First-principles data

## CsPSSe2(110) surface in Immm, #71, 17.0 Å film
DFT (LDA) results
remark: doubtful: it includes the strain energy of another functional's geometry
E_surf: 0.12 J m⁻²

## YRh2B2C in I4/mmm, (100) surface, 5.6 Å film
DFT-PBEsol results
E_surf: 2.22 J m⁻²

## Sc3As2S in P-3m1, (10-10) surface, 13.1 Å film
r2SCAN+D3(BJ) results
E_surf: 2.22 J m⁻²

## Mg3SnSe4(100) surface in I-42m, #121, 15.4 Å film
MS0 results
remark: doubtful: it includes the strain energy of another functional's geometry
E_surf: 0.85 J m⁻²

## NiCuF6 in R-3, (11-20) surface, 7.3 Å film
PET-OMat-S (machine-learned potential) results
E_surf: 0.52 J m⁻²

## Co2Ni3Cu(0001) surface in P-3m1, #164, 6.1 Å film
r2SCAN+rVV10 results
remark: doubtful: it includes the strain energy of another functional's geometry
E_surf: 2.19 J m⁻²

## stannite Cu2CdSiTe4(100) surface in I-42m, #121, 9.1 Å film
DFT (LDA) results
remark: doubtful: it includes the strain energy of another functional's geometry
E_surf: 0.82 J m⁻²

## KLiRhF6(11-20) surface in P312, #149, 10.5 Å film
SevenNet-0 (machine-learned potential) results
E_surf: 0.62 J m⁻²

## MgYCuP2(11-20) surface in P3m1, #156, 16.0 Å film
rVV10 results
remark: doubtful: it includes the strain energy of another functional's geometry
E_surf: 1.19 J m⁻²

## KCuH2 in C2/m, (110) surface, 8.3 Å film
DFT (LDA) results
remark: doubtful: it includes the strain energy of another functional's geometry
E_surf: 0.69 J m⁻²

## Hf4MoPd in P4/mmm, (110) surface, 4.7 Å film
r2SCAN+D3(BJ) results
E_surf: 2.16 J m⁻²

## WTi3C4(100) surface in I4/mmm, #139, 4.3 Å film
r2SCAN+SOC results
remark: doubtful: it includes the strain energy of another functional's geometry
E_surf: 1.79 J m⁻²

## ZrCo4Ge6(100) surface in I-42m, #121, 9.2 Å film
HISS results
remark: doubtful: it includes the strain energy of another functional's geometry
E_surf: 1.83 J m⁻²

## AgInSn2 in P4/mmm, (110) surface, 7.0 Å film
DFT-HSE06 results
remark: doubtful: it includes the strain energy of another functional's geometry
E_surf: 0.38 J m⁻²

## Ir2B3(10-10) surface in P63/mmc, #194, 8.0 Å film
HSE12 results
remark: doubtful: it includes the strain energy of another functional's geometry
E_surf: 1.78 J m⁻²

## SnGe4S3Te2 in R3m, (11-20) surface, 6.0 Å film
DFT-r2SCAN results
remark: doubtful: it includes the strain energy of another functional's geometry
E_surf: 0.28 J m⁻²